Simulation summary

According to r2SCAN, the (10-11) surface of NaNdS2 in R-3m (ending in half a plane of Na over S, from the bulk band edges) (remark: 4f levels left out) has an ionization potential of 5.40 eV.